We ran r²SCAN on Li2CrTiS4 in P2/m and found that its Cr magnetic moment is 2.66 μ_B and its Ti magnetic moment is -0.69 μ_B. When NaNiUS3 in Cmcm is calculated with r²SCAN, the Ni magnetic moment is -0.69 μ_B and the U magnetic moment is 1.72 μ_B. We ran r²SCAN on CeRuH5 in Immm and found that its Ru magnetic moment is 0.04 μ_B. When NaFeF6 in P42nm is calculated with r²SCAN+U, the Fe magnetic moment is 2.51 μ_B. We ran r²SCAN on Sr12Pd6Bi in Im-3 and found that its Pd magnetic moment is 0.04 μ_B. We ran r²SCAN on YCo4 in I4/mmm and found that its Y magnetic moment is -0.22 μ_B. We ran r²SCAN+rVV10 on Pa6CBr15 in Im-3m and found that its C magnetic moment is -0.04 μ_B. When CuPtF6 in Cc is calculated with r²SCAN+U, the Cu magnetic moment is 0.81 μ_B. We ran r²SCAN on Cu6NiGeS8 in F-43m and found that its Ni magnetic moment is 0.74 μ_B. We ran r²SCAN on ScMoFe4 in F-43m and found that its Sc magnetic moment is -0.34 μ_B, its Mo magnetic moment is -0.67 μ_B and its Fe magnetic moment is 2.52 μ_B. When CoNi7Cu4 in P-3m1 is calculated with r²SCAN, the Co magnetic moment is 2.00 μ_B. When CuAu2F8 in P-1 is calculated with r²SCAN+rVV10, the Cu magnetic moment is 0.76 μ_B.